DFT results

compound, case, functional, remark, result
otherwise H-covered Si(001)-2×1, "reaction Si3H8(g) → Si2H5* + SiH3* (dissociative adsorption) at the two atoms of one dimer (bare Si and bare Si), 2.36 nm² cell", rev-vdW-DF2//r2SCAN+rVV10, r2SCAN+rVV10 missed its lab check on barriers; a lower path may exist, "activation energy with respect to the adsorbed reactant 0.59 eV; apparent activation energy (TS relative to the separated reactants) 0.01 eV; Ea,rev 2.62 eV; overall kinetic barrier (largest cumulative energy climb between any state and a later one) 0.59 eV"
"silanol-terminated SiO2(101) in the α-cristobalite structure, αOH = 4.9 OH/nm² (single silanols only)", "reaction O-SiMe3* + WF6 → O-WF5* + SiMe3F (inhibitor's displacement; following O-H* + SiMe3(NMe2) → O-SiMe3* + HNMe2; the grafted Si is bonded to one O of the surface), 1.63 nm² cell", rev-vdW-DF2//r2SCAN+rVV10, not checked against measurements; a higher saddle may lie on the way, "activation energy with respect to the adsorbed reactant 1.98 eV; apparent activation energy (TS relative to the separated reactants) 1.68 eV; backward barrier from the adsorbed products 2.29 eV; overall barrier height, largest energy difference between any state and a later, higher one, counting desorption 1.98 eV"